Calculated properties

We ran r2SCAN meta-GGA on Ce₅P₄S (#71) and found that its DOS(EF) is 0.52 per eV per atom. We ran r2SCAN+rVV10 on KRbCs₂I₄ (#10) and found that its conduction-band effective mass at 6° from the normal to the (001) plane is 0.35 m0 and its me* perpendicular to that axis is 0.36 m0. We ran r2SCAN meta-GGA on EuNiAs2 (Cmcm) and found that its average Bader volume of Eu is 19.1 Å³, its average Bader volume of Ni is 13.2 Å³ and its average Bader volume of As is 22.2 Å³. When CrAgS₂ (#160) is calculated with r2SCAN + SOC, the magnetocrystalline anisotropy K is -0.33 MJ/m³ and the magneto-crystalline anisotropy energy E_MCA is -0.15 meV per magnetic atom. When NpHgSrBr₆ (#149) is calculated with r2SCAN+rVV10, the mean atomic volume is 39 Å³ per atom. We ran r2SCAN meta-GGA on Zr₂Gd₂O₇ (#14) and found that its enthalpy of formation is -3.7 eV/atom. When Ca4BiPO (I4mm) is calculated with r2SCAN shifted to the HSE06 gap, the calculated offset of the absorption onset above the band gap is 0.16 eV, the direct absorption onset at α = 10 μm⁻¹ is 2.65 eV, the α at 589 nm (direct transitions only) is 5.0 per μm and the maximum theoretical PV efficiency for a 0.5-micrometer-thick absorber (direct absorption only) is 22.1 %. We ran r2SCAN meta-GGA on Ni₃MgB₂ (#181) and found that its magnesium electric field gradient (Vzz) is -1.24 ×10²¹ V/m², its ηQ(Mg) is 0.31, its modulus of the magnesium nuclear quadrupole coupling e²Qq/h is 5.98 MHz, its highest nuclear quadrupole resonance frequency of magnesium is 1.76 MHz, its boron electric field gradient (Vzz) is 0.64 ×10²¹ V/m² and its ηQ(B) is 0.86. We ran r2SCAN+rVV10 on GaOF (#59) and found that its slope of Eg versus pressure is 26.4 meV/GPa, its calculated V(dE_g/dV) is -1.48 eV, its calculated aV (lowest direct gap) is -1.48 eV and its bulk modulus −V(∂P/∂V) is 56.1 GPa. We ran r2SCAN meta-GGA on RhMn₂Sc₃Ge₃ (#38) and found that its nearest-neighbour Mn–Ge distance is 2.55 angstrom, its nearest-neighbour Rh–Ge distance is 2.57 angstrom and its nearest-neighbour Sc–Ge distance is 2.78 angstrom. We ran r2SCAN+U on CsTlNpF6 (P312) and found that its Np-site μ_spin magnitude (incl. SOC) is 2.46 μ_B and its total ms (with SOC) is 2.87 μB per formula unit. We ran r2SCAN meta-GGA on In₅PtSc (#123) and found that its imaginary part of the dielectric constant due to interband transitions at 0.5 eV is 41, its imaginary part of the dielectric constant due to interband transitions at 0.75 eV is 34, its imaginary part of the dielectric constant due to interband transitions at 1 eV is 33, its imaginary part of the dielectric constant due to interband transitions at 1.25 eV is 30, its imaginary part of the dielectric constant due to interband transitions at 1.5 eV is 28 and its imaginary part of the dielectric constant due to interband transitions at 2 eV is 27.